| Formula | Symmetry | Case | Theory | Computed minimum vertical band gap [eV] |
|---|---|---|---|---|
| InAlPSb | R3m | (11-20) surface, 6.3 Å film | PBEsol | 0.262 |
| HfSnSe4 | No. 11 | atomically thin sheet, 1 ML | HSEsol | 1.745 |
| Sc2InAl2N5 | Imm2 | - | optPBE-vdW | 1.528 |
| YNbN2O(010) slab | No. 26 | 6.2 Å thick layer | PBEsol | 1.747 |